Simulation summary

Calculations on TaSi2C3 (P3m1) (+0.5% isotropic strain within the (11-20) plane) with GGA-PBE yield an out-of-plane strain normal to (11-20) of -0.233 %.
Calculations on Ga6SbAs5 (P3m1) (+3% isotropic strain within the (11-20) plane) with GGA-PBEsol yield an out-of-plane strain normal to (11-20) of -1.654 %.
Calculations on Hf4C3N (R-3m) (-1.2% biaxial strain in the (11-20) plane) with GGA-PBEsol yield an out-of-plane strain normal to (11-20) of 0.615 %.
Calculations on YAl5N6 (P3m1) (+3% isotropic strain within the (11-20) plane) with GGA-PBE yield an out-of-plane strain normal to (11-20) of -1.592 %.
With GGA-PBE, we obtain for Ag5Pb2O6 (P-31m) (-1% isotropic strain within the (11-20) plane) an out-of-plane strain normal to (11-20) of 1.278 %.
Calculations on TiNb2MoN4 (P3m1) (+1% isotropic strain within the (11-20) plane) with r²SCAN yield an out-of-plane strain normal to (11-20) of -0.672 %.
With GGA-PBE, we obtain for wurtzite ZnS (P63mc) (-3.6% isotropic strain within the (11-20) plane) an out-of-plane strain normal to (11-20) of 3.302 %.
With GGA-PBE, we obtain for Sn2Si3Ge5 (R3m) (-0.75% isotropic strain within the (11-20) plane) an out-of-plane strain normal to (11-20) of 0.405 %.
With r²SCAN, we obtain for hexagonal WSi2 (P6222) (+1% biaxial strain in the (11-20) plane) an out-of-plane strain normal to (11-20) of -0.491 %.
Calculations on Cd4Hg2SeS5 (P3m1) (+3% biaxial strain in the (11-20) plane) with GGA-PBEsol yield an out-of-plane strain normal to (11-20) of -2.951 %.
With GGA-PBEsol, we obtain for Cd2SSe (P3m1) (+2.25% isotropic strain within the (11-20) plane) an out-of-plane strain normal to (11-20) of -2.380 %.
Calculations on PbSiGe2 (P3m1) (-1% biaxial strain in the (11-20) plane) with GGA-PBEsol yield an out-of-plane strain normal to (11-20) of 0.969 %.
Calculations on Pb4SnS4Se (R3m) (-0.8% isotropic strain within the (11-20) plane) with GGA-PBE yield an out-of-plane strain normal to (11-20) of 0.601 %.
Calculations on hexagonal Na3Sb (P63/mmc) (-1.2% isotropic strain within the (11-20) plane) with GGA-PBEsol yield an out-of-plane strain normal to (11-20) of 0.547 %.
Calculations on PdTeSe (P3m1) (+2% biaxial strain in the (11-20) plane) with PBE+D3(BJ) yield an out-of-plane strain normal to (11-20) of -2.093 %.
Calculations on TiNbW2Co8 (P3m1) (+0.75% isotropic strain within the (11-20) plane) with GGA-PBEsol yield an out-of-plane strain normal to (11-20) of -0.548 %.
With GGA-PBEsol, we obtain for Fe3N (P6322) (+1% biaxial strain in the (11-20) plane) an out-of-plane strain normal to (11-20) of -0.934 %.
Calculations on GaAl2N3 (P3m1) (-1% isotropic strain within the (11-20) plane) with GGA-PBEsol yield an out-of-plane strain normal to (11-20) of 0.550 %.
Calculations on wurtzite CdS (P63mc) (-1.2% isotropic strain within the (11-20) plane) with GGA-PBEsol yield an out-of-plane strain normal to (11-20) of 1.406 %.
Calculations on CoPt3Cu2 (P3m1) (-4.5% isotropic strain within the (11-20) plane) with GGA-PBEsol yield an out-of-plane strain normal to (11-20) of 5.408 %.
With GGA-PBEsol, we obtain for GaAlO3 (R3m) (-0.8% isotropic strain within the (11-20) plane) an out-of-plane strain normal to (11-20) of 0.723 %.
With GGA-PBE, we obtain for Y2ZnO4 (R3m) (-1.5% isotropic strain within the (11-20) plane) an out-of-plane strain normal to (11-20) of 1.512 %.
Calculations on CaFCl (P63/mmc) (+2% isotropic strain within the (11-20) plane) with GGA-PBE yield an out-of-plane strain normal to (11-20) of -2.044 %.
With GGA-PBE, we obtain for Mg2CdZnO4 (P3m1) (+3.6% biaxial strain in the (11-20) plane) an out-of-plane strain normal to (11-20) of -3.245 %.
Calculations on InGa2Al3N6 (P3m1) (-2.4% isotropic strain within the (11-20) plane) with GGA-PBEsol yield an out-of-plane strain normal to (11-20) of 1.891 %.
With GGA-PBE, we obtain for GaIn5N6 (P3m1) (+1.5% isotropic strain within the (11-20) plane) an out-of-plane strain normal to (11-20) of -1.174 %.
Calculations on Sc2GaAlO6 (P-6m2) (-1.2% isotropic strain within the (11-20) plane) with GGA-PBEsol yield an out-of-plane strain normal to (11-20) of 1.186 %.
With r²SCAN, we obtain for 19H-SiC (+2.25% isotropic strain within the (11-20) plane) an out-of-plane strain normal to (11-20) of -0.570 %.
With r²SCAN, we obtain for InGaNAs (P3m1) (-1% isotropic strain within the (11-20) plane) an out-of-plane strain normal to (11-20) of 0.761 %.
With GGA-PBEsol, we obtain for hexagonal diamond Sn (-2% isotropic strain within the (11-20) plane) an out-of-plane strain normal to (11-20) of 1.481 %.
With GGA-PBEsol, we obtain for Li4CoCuIn2 (R3m) (+1.5% isotropic strain within the (11-20) plane) an out-of-plane strain normal to (11-20) of -0.932 %.
Calculations on nitratine (NaNO3) (R-3c) (+0.75% isotropic strain within the (11-20) plane) with GGA-PBE yield an out-of-plane strain normal to (11-20) of -0.474 %.